Simulation summary

| Crystal | Space group | Functional | E_form [eV/atom] |
|---|---|---|---|
| ZnCr3B | Cmcm, no. 63 | r2SCAN meta-GGA | -0.1 |
| CaZnUO5 | Pmmn | r2SCAN meta-GGA | -2.9 |
| W3Zr2B3 | P-3m1, no. 164 | r2SCAN meta-GGA | -0.3 |
| Fe3ErN4 | Pnma, no. 62 | r2SCAN meta-GGA | -0.5 |
| HgIn2SnAs4 | I-42m | r²SCAN+rVV10 | -0.2 |
| MnNiS2 | P63mc, no. 186 | r²SCAN+rVV10 | -0.8 |
| BaCaZr2O6 | R3 | r2SCAN meta-GGA | -3.6 |
| Ti2MnCuAl4 | P4/mmm | DFT (PBEsol) | -0.3 |
| Y2SbO5 | P21/c, no. 14 | r²SCAN+rVV10 | -3.0 |
| Ca5CAs2 | P-62m, no. 189 | r2SCAN meta-GGA | -0.8 |
| ordered GaSb0.5As1.5 | P3m1, no. 156 | r²SCAN+rVV10 | -0.3 |
| Mo3Dy2Si4 | P21/c, no. 14 | r2SCAN meta-GGA | -0.7 |
| PaFe2 | P63/mmc | r2SCAN meta-GGA | 0.0 |
| Mn3Ta3C | P4/mmm, no. 123 | r2SCAN meta-GGA | -0.2 |
| Sc4CS3 | P2/c, no. 13 | r2SCAN meta-GGA | -1.9 |
| MnPr2TlTe5 | P2/c, no. 13 | r2SCAN meta-GGA | -1.1 |
| ordered Hg0.6Cd0.4Te | I-4m2, no. 119 | r²SCAN+rVV10 | -0.3 |
| Mn3TeS2 | Ibam | r2SCAN meta-GGA | -0.8 |
| Al9Fe21O40 | C2, no. 5 | r²SCAN+U | -2.2 |
| MnRu2Se5 | Cmc21 | r²SCAN+rVV10 | -0.6 |
| Zn3Sb2P4 | Pna21, no. 33 | r²SCAN+rVV10 | -0.1 |
| MoSi2O7 | Pnc2, no. 30 | r²SCAN+rVV10 | -2.6 |
| Sr4Y2Se12P2 | P-1, no. 2 | r2SCAN meta-GGA | -1.5 |
| Ti3InN5 | Cmcm, no. 63 | r2SCAN meta-GGA | -1.2 |